{"formula": "clean monoclinic HfO2(001) surface", "case": "surface O atom (bonded to 2 Hf, and to Si of the adsorbate; 0.2 Å below the adsorbate-free surface's top heavy atom; one of 2 alike) beside intact adsorbed SiCl4, adsorbate coverage of 0.95 per nm²", "xc": "r2SCAN ΔSCF on r2SCAN+rVV10 geometries", "remark": "its lab check passed, but had no case like this; the surface is metastable, as it has a lower form; at best metastable, as a reacted form is lower", "core-level O 1s binding energy (from the vacuum level of the adsorbate-free surface, calibrated to one measured line) [eV]": 535.78, "core-level O 1s binding-energy shift (relative to the substrate's own line) [eV]": -0.27, "initial-state part of the O 1s shift (relative to the substrate's own line) [eV]": -0.41, "final-state (screening) part of the O 1s shift (relative to the substrate's own line) [eV]": 0.14}